Within HSEsol, Hg2SeTe (I-42d) is found to have a calculated bandgap energy of 0.00 eV.
Within DFT (LDA), Ga2S5 (C2/m) is found to have an electron effective mass of 0.27 m0.
Within MS-B86bl, neutral carbon at an interstitial site in trigonal Y₂HfN₃ (#164) (24-atom host supercell) is found to have a density of states within about 0.4 eV of the Fermi energy of 0.150 states/eV per atom.
Within HSE12, SnTiNb2S8 (Cm) is found to have a density of states within about 0.4 eV of the Fermi energy of 0.238 states/eV per atom.